* Ag4CaBaS4 (space group C2/m, monoclinic): SOGGA (remark: doubtful: it includes the strain energy of another functional's geometry) CaAg2S2–BaAg2S2 mixing energy (P-3m1 endmembers as reference) 20.86 meV/atom